Calculated properties

formula  method  remark  barrier height ΦBn [eV]  barrier height ΦBp [eV]
I4/mmm TiGa3(001) on F-43m ZnS(100)  r²SCAN+rVV10 with HSE06 band edges  this method failed a lab check: a barrier's change between two metals on one substrate  1.34  2.06
Fm-3m Pt(111) on P3121 GeO2(10-11)  r²SCAN+rVV10 with HSE06 band edges  this method failed a lab check: a barrier's change between two metals on one substrate  2.01  3.42